DFT results

monoclinic copper indium aluminum oxide (Cu3In2AlO6) (C2/m) was studied in r²SCAN, where its bulk modulus K equals 155 GPa.
Within r²SCAN, monoclinic Be3Ge2O7 (P21) is found to have a bulk modulus K of 109 GPa.
Within r²SCAN, rhombohedral MgSc(CN2)N (R3m) is found to have a bulk modulus K of 139 GPa.
Within r²SCAN, tetragonal scandium magnesium iridium antimonide (Sc2MgIr2Sb2) (I-42d) is found to have a bulk modulus K of 130 GPa.